Calculated properties

[PBEsol on r2SCAN+rVV10 geometries] a free-standing (101) film of 6 cation layers cut from tetragonal (P42/nmc) HfO2, indexed on a 3.6 × 3.6 × 5.2 Å cell, bare, doped with 1 Ti for Hf per 45 Å² cell, dopants in the outermost cation layer (remark: the same calculation in r2SCAN+rVV10 missed its lab check; includes the doped film's leaving its phase): dopant segregation energy from the center of the film (negative when segregation is favored) = -0.838 eV per Ti